Calculated properties

formula  symmetry  system  method  remark  result
zirconium niobium carbide ZrNb5C5  C2/m, monoclinic  (001) slab, terminated by Nb over NbC and, on the other side, terminated by NbC over NbC and ZrC  r²SCAN  -  average surface energy of the two slab faces 2.65 J m-2; average tensile surface stress (τ11 + τ22)/2 1.0 N/m
trisodium trithioarsenite  P2_13, cubic  N_S defect  HSE  -  (+/2+) charge transition level above the VBM 0.24 eV; (+/2+) charge transition level below the CBM 3.20 eV; (0/+) charge transition level above the VBM 1.02 eV; (0/+) charge transition level below the CBM 2.41 eV; (-/0) charge transition level above the VBM 1.50 eV; (-/0) charge transition level below the CBM 1.93 eV
rock-salt strontium monoxide  Fm-3m, cubic  C_O defect  r²SCAN with HSE06 band edges  further charges may be stable  zero-phonon line for electron capture in charge state +4 2.48 eV; dFC (electron capture, initial charge state +4) 1.39 eV; photoluminescence peak energy for radiative recombination of a conduction-band electron with the defect in charge state +4 1.08 eV; PL FWHM (300 K, electron capture, initial charge +4) 0.67 eV
gallium monoarsenide  -  Cu_Ga-Sn_Ga associate  r²SCAN  -  lowest calculated energy vs. the NN pair (charge -1, separation 5.67 Å) 0.17 eV
SrInTaO5  C2/c  (110) surface, ending in O over SrIn, O and O, from the bulk band edges  r²SCAN  -  electron affinity (EA) 2.74 eV
alpha-quartz silicon(IV) oxide  -  B_Si-Mg_Si associate  r²SCAN  the host may rearrange around B_Si–Mg_Si(+2)  (0/2+) charge transition level above the VBM -0.55 eV
sodium strontium orthoborate  P2_1/c, monoclinic  (100) slab, terminated by O over O and NaSrB  r²SCAN  -  surface energy 0.73 J m-2
Te2SO7  Pmn2_1, orthorhombic  V_Te defect, defect formation energy minimized over growth conditions  r²SCAN+rVV10 with HSE06 band edges  further charges may be stable; The perfect crystal gains by a distortion that a defect or a carrier set off in another calculation, so it is probably unstable at 0 K, and these numbers are for the undistorted form  defect formation enthalpy with the Fermi energy at midgap 1.18 eV
ordered PbZr0.75Ti0.25O3  P1, triclinic  V_O defect, 1a (0.5, 0.91, 0.01), allowed μi giving the lowest defect ΔHf  r²SCAN with HSE06 band edges  further charges may be stable  defect formation enthalpy with the Fermi energy at midgap 0.82 eV
Ba3SnP3  P21/c  Sn vacancy  r²SCAN+rVV10 with HSE06 band edges  further charges may be stable  N_unpaired (q = +2) 0.00; N_unpaired (q = 0) 0.00; N_unpaired (q = -3) 1; N_unpaired (q = -4) 0.00
yttrium scandium selenide YSc3Se6  P2_1/m, monoclinic  Zr_Sc defect, Wyckoff position 2e at (0.71, 0.25, 0.98)  HSE  -  (0/+) charge transition level above the VBM 1.14 eV; (0/+) charge transition level below the CBM 0.03 eV
α-Al2O3  R-3c  F on O's site next to Hf on Al's site  HSE  some electrons of F_O–Hf_Al(-3) may be the host's own; some electrons of Hf_Al(-2) may be the host's own  binding energy of the complex for F_O⁻ + Hf_Al²⁻ → (F_O-Hf_Al)³⁻ (> 0 is attractive) 2.70 eV
Zn3(AsO4)2  P21/c  Zn vacancy, site 4e at 0.02 0.14 0.61  r²SCAN with HSE06 band edges  -  N_unpaired (q = +2) 0.00; N_unpaired (q = 0) 0.00; N_unpaired (q = -1) 1; N_unpaired (q = -2) 0.00
β-magnesium molybdate  -  Mo_i defect  HSE  -  (+/2+) charge transition level above the VBM 3.25 eV; (+/2+) charge transition level below the CBM 1.94 eV; (0/+) charge transition level above the VBM 3.91 eV; (0/+) charge transition level below the CBM 1.28 eV; (-/0) charge transition level above the VBM 5.10 eV; (-/0) charge transition level below the CBM 0.09 eV
CuRuF6  P-1  (1-11) surface, ending in half a plane of F over 2 F and CuRu, from the bulk band edges  HSE  -  ionization potential (IP) 8.45 eV
MoSe0.5S1.5  P6_3/mmc, hexagonal  random alloy  r²SCAN+rVV10  -  V/N 18.8 Å^3/atom